Computed values

compound; space group; theory; remark; excess enthalpy over a mechanical mixture of P63/mmc BaZrO3 and P63/mmc SrZrO3 [meV per atom]
Zr3SrBa2O9; P63/mmc, no. 194; HSE06; doubtful: the cell and its end members may not have kept one structure; 7.898